First-principles data

crystal & symmetry & case & theory & cell volume per atom [Å^3/atom] \\
\hline
Ag4I3Cl & Pm-3m & - & DFT-PBEsol & 25.4 \\
BeGaAlSe$_{4}$ & I-4, no. 82 & +1.6% biaxial strain in the (001) plane & PET-OMAD-S (machine-learned potential) & 22.3 \\